Computed values

Compound, Symmetry, System, Functional, Remark, Defect formation energy [eV]
MoO₁₂Re₃, P4/mmm, "neutral V(O) (site 1 of 4), 32-site supercell, all Δμ = 0 relative to the elemental phases", AM05, doubtful: it includes the strain energy of another functional's geometry, 4.0
Al₂Ce, Fd3̄m, "neutral V(Al), supercell size: 24 atoms, chemical potential limit: Ce-rich", PBEsol, -, 1.4
B2 RuZr, Pm3̄m, "neutral Zr(Ru), supercell size: 32 atoms, chemical potential limit: Zr-rich", PBEsol, -, 1.0
InGaS2, R3m, "neutral S vacancy (next to 3 Ga), 28-atom cell, from the pure elements", PBE+D3(BJ), -, 3.2
zinc-blende AlP, F-43m, "neutral Al vacancy, 32-atom cell, P-rich", vdW-DF-cx, doubtful: it includes the strain energy of another functional's geometry, 3.8
Be₃O₄Zn, I4̄2m, "neutral V(Zn), biaxially strained by +0.5% in the (001) plane, supercell of 32 atoms, pure-element chemical potentials", MACE-MPA-0 (machine-learned potential), -, 4.3
Al₂O₄Zn spinel, -, "neutral V(Zn), 28-site supercell, all Δμ = 0 relative to the elemental phases", PET-OMat-S+D3(BJ) (machine-learned potential), -, 6.5
Ti3NbAl2C2, P3m1, "neutral Al vacancy (next to 6 Al, 3 Nb and 3 Ti), 32-atom cell, from the pure elements", LDA, -, 3.4